* V_O with NH added, near the amorphous Al2O3/amorphous InGaZnO4 interface, 1.5 Å deep in a-InGaZnO4, measured from interface 1: HISS (remark: one site in one model; a nearby site is lower; a lower state of another sort isn't counted; a lower structure may be missing; not checked against measurements) passivation reaction energy (exothermic negative), chemical potentials from N2 and H2 molecules, Fermi level at midgap of amorphous InGaZnO4 -0.33 eV, passivation reaction energy (negative if exothermic) from NH3, releasing H2, Fermi level at mid-gap of amorphous InGaZnO4 0.90 eV
* V_O with NH added, near the amorphous Al2O3/amorphous In3GaZn2O8 interface, 0.4 Å deep in a-In3GaZn2O8, measured from interface 1: HSE (remark: one site in one model; a lower structure may be missing; includes a wider rearrangement of the stack; not checked against measurements) passivation reaction energy (exothermic negative), chemical potentials from N2 and H2 molecules, Fermi level at midgap of amorphous In3GaZn2O8 1.05 eV, passivation reaction energy (negative if exothermic) from NH3, releasing H2, Fermi level at mid-gap of amorphous In3GaZn2O8 2.16 eV
* V_O with NH added, near the amorphous SiO2/amorphous InGaZnO4 interface, 6.4 Å deep in a-InGaZnO4, measured from interface 1: HISS (remark: one site in one model; a nearby site is lower; a lower state of another sort isn't counted; a lower structure may be missing; the passivant doesn't stay bonded at the defect; includes a wider rearrangement of the stack; an unsure charge correction; not checked against measurements) passivation reaction energy (exothermic negative), chemical potentials from N2 and H2 molecules, Fermi level at midgap of amorphous InGaZnO4 -0.31 eV, passivation reaction energy (negative if exothermic) from NH3, releasing H2, Fermi level at mid-gap of amorphous InGaZnO4 0.92 eV
* V_O with NH added, near the amorphous Al2O3/amorphous InGaZn4O7 interface, 0.2 Å deep in a-Al2O3, measured from interface 1: HSE (remark: one site in one model; a nearby site is lower; a lower state of another sort isn't counted; a lower structure may be missing; not checked against measurements) passivation reaction energy (exothermic negative), chemical potentials from N2 and H2 molecules, Fermi level at midgap of amorphous InGaZn4O7 0.86 eV, passivation reaction energy (negative if exothermic) from NH3, releasing H2, Fermi level at mid-gap of amorphous InGaZn4O7 1.97 eV